DFT results

crystal & space group & system & method & remark & workfunction [eV] \\
\hline
ordered W$_{0.75}$Mo$_{0.25}$N(0 1 0) surface & Pmn2$_{1}$ & film thickness 11.4 Å & r2SCAN & - & 4.32 \\
LaNiGe(1 0 0) surface & P4/nmm & film thickness 6.3 Å & PBEsol & - & 2.77 \\
TaW$_{2}$Mo$_{2}$(0001) surface & R-3m & film thickness 4.6 Å & r2SCAN & - & 3.87 \\
MgAu4CuAl2 & R-3m & (10-10) surface, 3.9 Å film & HSE06 & - & 4.19 \\
Mn$_{3}$P & - & (001)-cut slab, slab thickness of about 9 Å & PBEsol & not the ground state; doubtful & 4.48 \\
Ca$_{2}$Zn$_{3}$In(0 1 0) surface & Cm & film thickness 4.5 Å & optPBE-vdW & - & 3.48 \\
Pt$_{3}$Ag$_{7}$(1 1 0) surface & Pmm2 & film thickness 9.2 Å & r2SCAN & - & 4.80 \\
Ti$_{2}$Cr(1 0 1) surface & I4/mmm & film thickness 11.6 Å & r²SCAN+rVV10 & - & 3.56 \\
Ta$_{2}$Nb$_{9}$(0 0 1) surface & C2/m & film thickness 18.6 Å & r2SCAN & - & 3.85 \\
HfIrCoIn & F-43m & (110) surface, 6.7 Å film & r2SCAN & doubtful & 4.35 \\
Ag$_{5}$Cu$_{3}$(1 0 0) surface & C2/m & film thickness 4.5 Å & r2SCAN & - & 4.22 \\
NbPtAu(0 0 1) surface & Cmcm & film thickness 11.6 Å & PBEsol & - & 4.92 \\